According to LDA, Cs2 F6 Mo1 (P-3m1) has a cell volume per atom of 17.0 Å^3/atom. According to GW (G0W0@r2SCAN), C20H14N4 (P-1) (at 6 GPa) has a calculated smallest valence-to-conduction band gap at the same k-point of 3.320 eV. At the HSE06 level, F1 H1 La2 S2 (Ama2) shows a formation energy from the elements of -2.55 eV/atom. According to PET-MAD-S 1.6 (machine-learned potential), Al3 In2 N1 P4 (R3m) has a frequency of the lowest Γ-point optical mode (negative values denote imaginary frequencies) of 40.79 cm^-1. At the TASK level, Ru3 Si1 (Fm-3m) shows a calculated bandgap energy of 0.00 eV. According to LDA+SOC, Zr3RhFe2Al3 (P-62m) has an electronic DOS in a window of about ±0.2 eV centered on the Fermi energy of 0.787 states/eV per atom. At the HSE06 level, O9 Pb3 Sc4 (R3) shows a calculated bandgap energy of 3.21 eV. At the GW (G0W0@r2SCAN) level, Cu2 S4 Si1 Sr1 (I-42m) shows a calculated bandgap energy of 2.25 eV. Measurements on Cu2 S4 Si1 Sr1 (trigonal) find a band gap of 3.4 eV.